Calculations on Al$_5$As$_7$Ga$_3$P (space group Pm, No. 6) (-0.8% uniaxial strain along [001]) with DFT-r2SCAN yield a conduction-band effective mass of 0.17 m0.
Calculations on C$_2$H$_6$Mg (space group P2$_1$/c, No. 14) with optB86b-vdW yield a conduction-band effective mass of 0.46 m0.
With mTASK, we obtain for AtI$_3$Si (space group Pmn2$_1$, No. 31) (at 6 GPa) a conduction-band effective mass of 0.47 m0.
Calculations on Y2O2Te (space group I4/mmm) with DFT-PBEsol yield a conduction-band effective mass of 1.96 m0.
With r²SCAN+rVV10, we obtain for O$_8$PbSe$_2$Tl$_2$ (space group R$\bar{3}$m, No. 166) a conduction-band effective mass of 0.62 m0.
With TASK, we obtain for GeSc$_2$Te$_4$ (space group I$\bar{4}$, No. 82) (on the lattice of GeIn2Te4) a conduction-band effective mass of 0.84 m0.
Calculations on Cd$_3$Se$_3$Te$_2$Zn$_2$ (space group Cm, No. 8) (-2.25% uniaxial strain along [100]) with vdW-DF-cx yield a conduction-band effective mass of 0.07 m0.
With r²SCAN+D4, we obtain for CdLi$_4$N$_2$ (space group C2/m, No. 12) (+1.2% biaxial strain in the (0001) plane) (remark: doubtful) a conduction-band effective mass of 0.62 m0.
With DFT-r2SCAN, we obtain for F$_7$K$_3$Mg$_2$ (space group I4/mmm, No. 139) (-3% biaxial strain in the (001) plane) a conduction-band effective mass of 0.63 m0.
When CuAlS2 (I-42d) is measured, the electron mass is 0.12 m_e (single crystal, exciton reflectivity analysis). With PBEsol+D3, we obtain for CuAlS$_2$ (copper aluminium disulphide) (space group P4$_2$/m, No. 84) a conduction-band effective mass of 0.57 m0.
With TASK, we obtain for CH$_7$Ga$_3$O (space group P$\bar{1}$, No. 2) (remark: doubtful) a conduction-band effective mass of 4.60 m0.
Calculations on HfO$_3$ (space group Cmcm, No. 63) (+1% biaxial strain in the (010) plane) with rev-vdW-DF2 yield a conduction-band effective mass of 1.03 m0.